Simulation summary

* nickel monosilicide in Pnma, MnP-type structure, axes b < a < c, in compression along [010], other stresses relaxed: PBEsol (remark: not checked against measurements; not well converged with the k-mesh, so an early peak may not be real) first-peak true compressive stress of the perfect crystal 2.81 GPa, compressive strain (L0 − L)/L0 at the stress peak 4.5 %
* Ge in Fd-3m, in compression along [100], other stresses relaxed: RPBE (remark: not checked against measurements) first-peak true compressive stress of the perfect crystal 7.90 GPa, compressive strain (L0 − L)/L0 at the stress peak 16 %
* lithium niobate in R3c, LiNbO3-type structure, in compression along [2-1-10], other stresses relaxed: r²SCAN (remark: not checked against measurements) first-peak true compressive stress of the perfect crystal 21.2 GPa, compressive strain (L0 − L)/L0 at the stress peak 14 %, ratio of theoretical strength to Young's modulus (σth/E) 0.121
* tungsten disilicide in I4/mmm, C11b structure, in compression along [100], other stresses relaxed: r²SCAN (remark: not checked against measurements; in r2SCAN an instability sets in before the peak) first-peak true compressive stress of the perfect crystal 57.4 GPa, compressive strain (L0 − L)/L0 at the stress peak 14 %, ratio of theoretical strength to Young's modulus (σth/E) 0.137